Compound & Space group & System & Theory & Remark & Result \\
\hline
WN & Pm-3m & Mo on W's site, rich limits set by the pure elements or spontaneous vacancies, ignoring other compounds & RPBE on r²SCAN geometries & not checked against measurements & solution energy (W-rich, Mo from bulk Mo) -0.02 eV; solution energy (N-rich, Mo from bulk Mo) -0.50 eV \\
hydrogenated amorphous silicon carbonitride (SiCN:H) with 21% H (modelled as Si46N32C26H28) & - & one HCl molecule, at one cell's lowest site, centred 2.68 Å from the nearest atom of the undisturbed glass, closest contact H to N 1.68 Å & PBE0-D3(BJ) on r²SCAN+rVV10 geometries & not checked against measurements; the glass is a bond-switching model; for the intact gas, which may also react with the glass & solution energy (from the free gas, negative if bound) -0.60 eV \\
cubic TiC (titanium carbide) & Fm3̄m & Ti-site Mn, rich limits set by the pure elements or spontaneous vacancies, ignoring other compounds & RPBE on r²SCAN geometries & not checked against measurements & solution energy (Ti-rich, Mn from bulk Mn) 1.16 eV; solution energy (C-rich, Mn from bulk Mn) 0.66 eV \\
carbon-doped oxide (SiCOH) with one CH3 for every three Si (amorphous Si₃₀C₁₀O₅₅H₃₀ model) & - & one NO molecule, at one cell's lowest site, centred 2.82 Å from the nearest atom of the undisturbed glass, closest contact O to H 2.70 Å & rev-vdW-DF2 on r²SCAN+rVV10 geometries & not checked against measurements; the glass is a bond-switching model; the search can miss sites where the gas takes an electron or reacts & solution energy (from the free gas, negative if bound) -0.27 eV \\